First-principles data

orthorhombic Ni7Pt2FeMn2 [Cmmm], neutral vacancy on the nickel sublattice (next to 4 Mn, 4 Ni and 4 Pt), calculated in a cell of 24 atoms; DFT-r2SCAN; mean radial displacement of the defect's first coordination shell (positive outward): -0.012 angstrom; maximum atomic displacement in the host lattice: 0.078 angstrom
Zr2Ti3CrN6 [C2/m], neutral Cr-on-Zr antisite, 24-atom cell; DFT-HSE06 (remark: doubtful); total magnetic moment per cell: 5.95 μB; maximum local spin moment: 2.603 μB
(10-10) hexagonal Sn2In3PtY3 surface [P-62m], 19.5 Å thick film; optPBE-vdW; workfunction: 3.58 eV
orthorhombic Co4Hf3Si4 [Immm]; MACE-MPA-0 (machine-learned potential); incompressibility: 199 GPa
monoclinic Al7Ga5 [C2/m]; r2SCAN+D4+SOC; density of electronic states g(E) within roughly 0.4 eV on either side of the Fermi level: 0.376 states/eV per atom
orthorhombic FeMo3Nb4 [Pmmm]; BEEF-vdW; density of electronic states g(E) within roughly 0.4 eV on either side of the Fermi level: 0.720 states/eV per atom; spin polarization P close to the Fermi level: 9.05 %; maximum local spin moment: 0.749 μB
Ga2Au2ScY, (11-20) slab, approx. thickness 9 Å, Hg instead of the outermost Au; DFT-PBEsol; mean nearest-neighbour (NN) spacing: 2.730 angstrom; thickness between the outermost atoms: 7.157 angstrom; substituent–host nearest-neighbor distance in the film: 2.694 angstrom
(110) cubic RuBa2NaO6 surface [Fm-3m], 11.6 Å thick film; DFT-r2SCAN; magnetic moment per atom: 0.10 μB/atom
delafossite CuLaO2, europium substituting for lanthanum, 1-in-8 replacement; DFT-HSE06; ΔE_sub: 1.50 eV
(110) cubic InCoIrHf surface [F-43m], 6.7 Å thick film; DFT (LDA); workfunction: 4.65 eV
(11-20) rhombohedral Zn2Cd2KAs3 surface [R-3m], 4.2 Å thick film; HSE12 (remark: doubtful: it includes the strain energy of another functional's geometry); surface energy: 0.40 J/m2
tetragonal GaFeCr2N [P4/mmm], neutral iron-on-gallium antisite, calculated in a cell of 30 atoms; DFT-r2SCAN (remark: doubtful: the cell may not be fully relaxed); mean radial displacement of the defect's first coordination shell (positive outward): -0.033 angstrom; maximum atomic displacement in the host lattice: 0.362 angstrom
Ca4Ni [R-3m]; BEEF-vdW; density of electronic states g(E) within roughly 0.4 eV on either side of the Fermi level: 0.737 states/eV per atom
MgAgF4 [P21/c], neutral F vacancy (3-fold site), 24-atom cell, from the pure elements; rev-vdW-DF2 (remark: doubtful: it includes the strain energy of another functional's geometry); ΔE_f: 1.91 eV
ScTaN2 [P63/mmc], (11-20) surface, 7.6 Å film; DFT-PBEsol; surface energy: 3.20 J/m2
LaB3O6 [C2/c], As substituting for O (site 1 of 3), 1 in 36; DFT-PBEsol; ΔE_sub: 7.89 eV